Computed values

formula & space group & system & theory & result & measured \\
\hline
LiBr (lithium bromide) & P6$_3$/mmc & (10$\bar{1}$0)-plane biaxial strain: -3% & DFT (PBE) & lattice parameter c 6.261 Å; D$_{calc}$ 3.610 g/cm3; average nearest-neighbor distance 2.688 Å; smallest first-neighbour distance of lithium 2.688 Å; maximum distance from Li to its first-shell neighbors 2.767 Å; strain component in the direction normal to (10$\bar{1}$0) 1.942 % & unstrained LiBr (Fm-3m): density = 3464 kg/m³, or 3.464 g/cm³ (298 K) \\
GePb2C2 & R3m & - & rVV10 & V/N 22 Å3/atom & - \\